Computed values

Q: What does HSE06 give for monoclinic Ni2PdSe6 [C2/m, no. 12]?
A: The calculated layer band gap is 0.62 eV.

Task: estimate the HSE06 result for monoclinic SrPb2O2Br2 [C2/m, no. 12].
Answer: calculated layer band gap 3.97 eV

Q: What does r2SCAN+rVV10 give for Ba2RhZn [P63/mmc]?
A: The calculated layer band gap is 0.00 eV.

Q: What does HSE06 give for AuSbS2 [P-1]?
A: The calculated layer band gap is 2.74 eV.